First-principles data

With DFT-r2SCAN, we obtain for Rb₂Tl₂PbO₆ [C2/m] a formation energy of -1.1 eV per atom.
Calculations on interstitial aluminum (Alᵢ) in CaCu₆O₈ [Fm3̄m] with DFT-r2SCAN (remark: with the framework broken) yield a binding energy of a single interstitial Al atom of 5.29 eV.